Calculated properties

ordered AlSe₀.₅S₀.₅, free-standing 2D crystal by PBE+D3 (remark: doubtful) => EA 3.5 eV
GeTe, thin (11-20)-oriented layer, about 13 Å thick, with Pb for the outermost Ge by HSE06 => EA 3.6 eV
zinc-blende GaN (space group F-43m), (110) surface, 11.1 Å film by PBEsol => EA 4.3 eV; vs experimental value: GaN (P63mc): electron affinity = 4.1 eV (n-type)
ordered BiBr₀.₅I₂.₅ (space group Cm), free-standing 2D crystal, 1 layer by r²SCAN+D4 (remark: doubtful) => EA 3.9 eV